We ran HISS on interstitial oxygen near the interface between amorphous Al2O3 and the underlying amorphous In3GaZn2O8 (0.3 Å into the amorphous Al2O3 from interface 1, bonded to 3 Al at charge 0, bonded to 3 Al + 1 In at charge -2) (remark: one site in one model; shallow levels aren't counted; the defect moves or rebonds away from this site) and found that its stable charge state at the a-In3GaZn2O8 VBM is 0.00 e and its thermodynamically stable charge state for EF at the a-In3GaZn2O8 CBM is -2 e.